According to DFT-r2SCAN, PrNiSn2 in Cmcm (remark: 4f moments left out) has a magnetic moment of 0.00 μ_B/atom. According to DFT-r2SCAN, Mn₃Al in Fm-3m, cubic (remark: the magnetic order is undecided) has a magnetic moment of 0.94 μ_B/atom. At the DFT-r2SCAN level, CaPb16Zn3Ti4Nb8O48 in Cm shows a magnetic moment of 0.00 μ_B/atom. At the r2SCAN+rVV10 level, AlB2-type YB₂ in P6/mmm, hexagonal shows a magnetic moment of 0.00 μ_B/atom.